Calculated properties

Q: What does r2SCAN+D3(BJ) give for AuS [Fm-3m]?
A: The density is 10.82 g/cm^3, the mean nearest-neighbour distance is 2.600 Å, the cell parameter a is 5.200 Å and the smallest separation between any gold atom and another atom is 2.600 Å.